DLPNO-CCSD(T)/CBS//B3LYP-D4 plus ωB97M-V/SMD solvation predicts that aqueous-phase Si–F bond scission by water, assisted by HF, in a Si(OSiH3)3–F cluster representing fluorinated SiO2 (associative pathway, 3 additional explicit waters, etchant concentration 1 mol/L) (remark: this method missed its lab check) has a ΔG‡(25 °C, largest rise from reactants or any earlier minimum) of 98.3 kJ mol⁻¹ and a log10 of the Eyring rate constant per bond (s⁻¹) at 25 °C and 1 M etchant of -4.4.

transition-state theory on ωB97M-V//r2SCAN+rVV10 predicts that the reaction [C2H5O]* + HfCl4 → Cl* + [C2H5O]HfCl3 at a full inhibitor layer of ethanol (bound by EtOH + OH* → C2H5O* + H2O; 4.5 per nm²), less one molecule per cell, on hydroxylated (-111) surface of monoclinic ZrO2, with 4.5 bridging OH groups per nm² (10 Pa gas pressure, 1.33 nm² cell) (remark: not checked against measurements; no saddle was found; the products lie above the transition state; with estimated vibrations) has a base-10 logarithm of the per-site net rate in s⁻¹ at 150 °C, assuming no competing reactions of -16.0, a base-10 logarithm of the per-site net rate in s⁻¹ at 250 °C, assuming no competing reactions of -9.3 and a base-10 logarithm of the per-site net rate in s⁻¹ at 350 °C, assuming no competing reactions of -4.7.

r2SCAN+rVV10 gives InMe3 adsorbed on amorphous Al2O3 with 7.2 F per nm² (molecular adsorbate, areal density 0.90 nm⁻²) (remark: one small patch, and a learned potential made the glass; the surface is metastable, as it has a lower form; at best metastable, as a reacted form is lower in r2SCAN+rVV10; a bond of the surface opens) a shortest bond from adsorbate In to surface F of 2.22 Å, a shortest bond from adsorbate C to surface Al of 2.04 Å, a largest change in In–C bond distance upon adsorption of 0.347 Å and a largest change in C–H bond distance upon adsorption of 0.014 Å.

r2SCAN+rVV10 predicts that the band of the Ge-H stretch of GeH2 bonded to two Si (4 modes per cell) at the reacting site before the step H* + H* → H2(g) (with one atom from each of two neighbouring top atoms that aren't dimerised (GeH-H and GeH-H); each site atom also has an outer H) on Si(001)-(2×1):H surface (cell covering 2.4 square nanometres) has an average bond length for the stretching mode of 1.535 Å and a Cartesian interatomic force constant along the bond of 15.2 eV/Å².

DFT-r2SCAN predicts that an O atom (bonded to 3 In; 3.01 Å from the defect) at an O vacancy (charge +2; the missing O was bonded to 3 In; nearest metals In at 2.5 Å, In at 2.7 Å, In at 2.8 Å, In at 2.9 Å and In at 3.6 Å) in amorphous In2O3 (remark: such values missed their lab check; a learned potential made the glass) has an oxygen-17 quadrupolar coupling C_Q of 5.26 MHz and an EFG asymmetry parameter η of 0.33.

LAK on r2SCAN geometries predicts that a Zn atom (neighbours O at 1.95, 1.96, 2.00 and 2.08 Å; nearest metal Zn at 2.97 Å; 2.32 Å from the defect) at interstitial H (charge +1; as a hydroxyl; nearest metals Zn at 2.3 Å, Zn at 2.3 Å, In at 2.6 Å, In at 2.9 Å and In at 3.0 Å) in a-InGaZnO (In:Ga:Zn = 3:1:2) (remark: such values missed their lab check; a learned potential made the glass) has a nuclear quadrupole coupling constant C_Q of ⁶⁷Zn of 28.1 MHz and an EFG asymmetry parameter η of 0.19.

r2SCAN+rVV10 predicts that layered hexagonal GaN co-doped with 4.17 cat% Mg and 4.17 cat% Si, held flat (stress-free, Ga44Mg2Si2N48 SQS supercell, one configuration) (remark: not checked against measurements) has an a-axis lattice constant of 3.302 Å and a lattice constant c of 4.657 Å.

r2SCAN with HSE06 band edges predicts that a substitutional Cd impurity at the Al site (Cd(Al)) in gallium aluminum nitride GaAl7N8 (Cm, monoclinic) (atomically ordered alloy, substitution at the 2a Wyckoff site, 4 neighbouring N atoms, average site–N distance 1.90 Å, atoms exchanged with the pure elements) (remark: not converged with the cell's size; not checked against measurements) has a formation energy for EF in the middle of the band gap of 4.97 eV and a defect charge state q (EF at midgap) of -1 e.

DFT-PBEsol gives TaN (P-6m2) (WC-type structure, in shear on (0001) along [2-1-10], other stresses relaxed) a shear stress (true) at 1.4% applied shear strain of 3.56 GPa, a shear stress (true) at 3.5% applied shear strain of 8.84 GPa, a shear stress (true) at 7% applied shear strain of 17.2 GPa, a shear stress (true) at 10.5% applied shear strain of 24.7 GPa and a shear stress (true) at 14% applied shear strain of 31.0 GPa.

harmonic transition-state theory on optB88-vdW//rev-vdW-DF2 gives the reaction MoCl5* + SiH3* → MoCl4* + SiH3Cl* on Si-terminated hexagonal MoSi2(10-11) (remark: the same calculation in rev-vdW-DF2 missed its lab check on barriers; the surface itself rearranges; close to its periodic image, so may depend on the cell's size; only an estimate, as no saddle converged) a log10(kf/s⁻¹) at 200 °C, per site at unit coverages of -0.8, a log10(kf/s⁻¹) at 300 °C, per site at unit coverages of 1.6, a log10(kf/s⁻¹) at 400 °C, per site at unit coverages of 3.3 and a log10 of the reverse rate coefficient in s⁻¹ per surface site at 300 °C, for unit coverages of the reacting species of 1.9.

scalar-relativistic r2SCAN predicts that an isolated pair of neutral C and Zr atoms (lowest electronic state found, spin-unrestricted) has a S² expectation value at an internuclear distance of 0.4 Å of 2.05, a S² expectation value at an internuclear distance of 0.45 Å of 2.01, a S² expectation value at an internuclear distance of 0.5 Å of 1.00, a S² expectation value at an internuclear distance of 0.6 Å of 1.00, a S² expectation value at an internuclear distance of 0.7 Å of 2.00 and a S² expectation value at an internuclear distance of 0.8 Å of 2.00.

HSE06 on r2SCAN+rVV10 geometries gives Sr-substituted ZnO in the rocksalt structure (Sr cation-site fraction 16.7%) (stress-free, Zn40Sr8O48 SQS supercell, one configuration) (remark: not checked against measurements) a valence-band-edge shift from the wurtzite phase, referenced to the anions of 0.11 eV and a conduction band minimum relative to that of the wurtzite phase, anion-aligned of 0.17 eV.

optB88-vdW//rev-vdW-DF2 gives the reaction Ru(CO)5(g) → Ru(s) + 5/2 C(s) + 5/2 CO2(g) (remark: this method missed its lab check, putting depositions too far uphill) a reaction energy from total electronic energies of -2.74 eV, a Gibbs free energy change at 200 °C for gaseous reactants and products each at 1 bar of -3.15 eV, a Gibbs free energy change at 300 °C for gaseous reactants and products each at 1 bar of -3.24 eV and a Gibbs free energy change at 400 °C for gaseous reactants and products each at 1 bar of -3.33 eV.

transition-state theory on r2SCAN+rVV10 gives the reaction O-H* + HfCp(NMe2)3 → O-Hf(C5H5)(NMe2)2* + HNMe2 (HfCp(NMe2)3 = (cyclopentadienyl)tris(dimethylamido)hafnium) on a-HfO2 (6.7 OH/nm²) (10 Pa gas pressure, 1.19 nm² cell) (remark: this method missed its lab check on sticking probabilities; a lower path may exist; includes a rearrangement of the surface; one patch of a glass that a learned potential made) a log10 of the pre-exponential factor for the reaction from the adsorbed state in s⁻¹ at 250 °C of 12.5 and a log10 k_fwd (k_fwd in s⁻¹, adsorbed reactant) at 250 °C of 12.9.

r2SCAN on r2SCAN+rVV10 geometries gives a surface O atom (bonded to 2 Ti, and to Si of the adsorbate; 0.2 Å above the adsorbate-free surface's top heavy atom) beside the adsorbed product of the step SiMe3(NMe2) → SiMe3* + NMe2* on bare anatase-phase TiO2 (101) substrate (adsorbate coverage of 0.86 per nm²) (remark: the product may have lower forms) a net Bader charge of the oxygen atom in the ground state of -1.44 e and a Bader charge on core-ionised O, counting the hole's positive charge of -0.88 e.

DFT-r2SCAN predicts that an In atom (bonded to 5 O; 2.83 Å from the defect) at interstitial H (charge +1; as a hydroxyl; nearest metals Ga at 2.5 Å, In at 2.8 Å, In at 2.9 Å, In at 3.0 Å and In at 3.0 Å) in amorphous InGaZnO4 with a low mass density of 4.75 g cm⁻³ (remark: not checked against measurements; a learned potential made the glass; includes a lasting rearrangement of the glass; without the cell's charged background, about 0.2 eV higher per unit of positive charge; with the core hole its sign may differ) has an initial-state ΔBE(In 1s) vs. the In mean in the defect-free film of 0.17 eV and an initial-state indium 1s core-electron binding energy minus that of the same atom without the defect of 0.24 eV.